DFT results

[r2SCAN meta-GGA] Sc3InO (Cmcm): quadrupole coupling size (O) = 1.79 MHz, highest NQR line (O) = 0.536 MHz
[r2SCAN meta-GGA] Mn5As4 (Cmc21): states at the Fermi level = 0.35 per eV per atom
[r2SCAN+rVV10] CCl3F (Pbca): mean electron mass = 3.50 electron masses
[r2SCAN+rVV10] BiSbTe2 (P3m1): states at the Fermi level = 0.006 per eV per atom
[r2SCAN meta-GGA] Y2Ru2Zn3 (C2/m): states at the Fermi level per eV per atom of its element (Y 4d) = 0.85, states at the Fermi level per eV per atom of its element (Ru 4d) = 0.83, states at the Fermi level per eV per atom of its element (Zn 3d) = 0.016
[r2SCAN+U] Pu3CdRb2O12 (P-1): net moment = 0.11 μB per atom
[r2SCAN+U] CrBiAsO6 (C2): hole mass (at 19° from [101]) = 0.76 m_e, hole mass (at 18° from [10−1]) = 1.4 m_e, hole mass (along b) = 2.0 m_e
[HSE06 hybrid DFT] CrTl2K2Cl6 (C2/m): calculated band gap = 3.14 eV
[r2SCAN meta-GGA] K4UO2(CO3)3 (C2/c): electrons per atom (filled shells, C 2p) = 1.4, band centre from the valence band top (filled shells, C 2p) = -5.32 eV, electrons per atom (filled shells, O 2p) = 4.7, band centre from the valence band top (filled shells, O 2p) = -2.47 eV
[r2SCAN+rVV10] RbCrGeSe3 (P21/m): electron mass (at 16° from [101]) = 0.50 m_e, electron mass (along b) = 0.68 m_e, electron mass (at 3° from [10−1]) = 2.3 m_e
[r2SCAN+rVV10] La6As5F (C2/m): plasma frequency = 3.13 eV, rms Fermi velocity = 5.82 ×10⁵ m/s, resistivity times mean free path = 29.6 ×10⁻¹⁶ Ω m², lowest plasma frequency = 2.93 eV, highest plasma frequency = 3.26 eV, resistivity times mean free path along best axis = 27.3 ×10⁻¹⁶ Ω m²
[r2SCAN+U] SnMnSr3O7 (I4mm): sizes of spin moments (with spin-orbit coupling, Mn) = 2.58 μB
[r2SCAN meta-GGA] Rh5MnSc2B2 (P4/mbm): interband ε2 (0.5 eV) = 29, interband ε2 (0.75 eV) = 39, interband ε2 (1 eV) = 28, interband ε2 (1.25 eV) = 27, interband ε2 (1.5 eV) = 28, interband ε2 (2 eV) = 21
[r2SCAN meta-GGA] Zn8Ru (I4/mmm): energy of formation = -0.03 eV per atom
[r2SCAN meta-GGA] RhMo2B2 (Immm): electrons per atom (filled shells, Mo 4d) = 5.1, band centre from the Fermi level (filled shells, Mo 4d) = -3.28 eV, electrons per atom (filled shells, Rh 4d) = 8.1, band centre from the Fermi level (filled shells, Rh 4d) = -3.87 eV, electrons per atom (filled shells, B 2p) = 2.5, band centre from the Fermi level (filled shells, B 2p) = -4.83 eV
[r2SCAN meta-GGA] Hf3Ni2Pd2As4 (Pm): energy of formation = -0.81 eV per atom
[r2SCAN meta-GGA] HfZrSbP (P63mc): resistivity times mean free path along worst axis = 47.7 ×10⁻¹⁶ Ω m²
[r2SCAN+rVV10] C6H16Br4CuN2 (P-1): electron density of states mass = 14 m_e, effective density of conduction states at 300 K = 1.3e+21 per cm³, distance to the next conduction band of its spin = 4.18 eV, hole mass = 4.6 m_e, hole density of states mass = 7.5 m_e, effective density of valence states at 300 K = 5.2e+20 per cm³
[r2SCAN meta-GGA] Sc4Pd2AuZn (R-3m): resistivity times mean free path along worst axis = 12.6 ×10⁻¹⁶ Ω m²
[r2SCAN meta-GGA] Re2C (P63/mmc): field gradient Vzz (Re) = -14.8 ×10²¹ V/m², field gradient's asymmetry (Re) = 0.00, quadrupole coupling size (Re) = 693 MHz, highest NQR line (Re) = 208 MHz, field gradient Vzz (C) = 0.14 ×10²¹ V/m², field gradient's asymmetry (C) = 0.00
[r2SCAN meta-GGA] Ru2FeV3 (P4/mmm), 99Ru Mössbauer spectrum: isomer shift against Ru metal (Ru) = 0.12 mm/s, quadrupole coupling (Ru) = 0.09 mm/s, field gradient Vzz (Ru) = 1.14 ×10²¹ V/m², field gradient's asymmetry (Ru) = 0.00
[r2SCAN meta-GGA] HfV2 (I4122) (remark: metallic, and in good metals electrons carry most of the heat): bulk over shear modulus = 3.37, longitudinal sound speed = 4.21 km/s, transverse sound speed = 1.94 km/s, mean sound speed = 2.19 km/s, Debye temperature = 254 K, minimum lattice thermal conductivity = 0.69 W/(m K) [expt.: HfV2 (Laves phase, Fd-3m): Debye temperature = 187 K (calorimetric)]
[HSE06 hybrid DFT] MgCaLi2Cl6 (R3): calculated band gap = 7.08 eV
[r2SCAN+rVV10] V2MoSe2S4 (P3m1): plasma frequency = 0.50 eV, rms Fermi velocity = 1.07 ×10⁵ m/s, resistivity times mean free path = 234 ×10⁻¹⁶ Ω m², lowest plasma frequency = 0.06 eV, highest plasma frequency = 0.61 eV, resistivity times mean free path along best axis = 157 ×10⁻¹⁶ Ω m²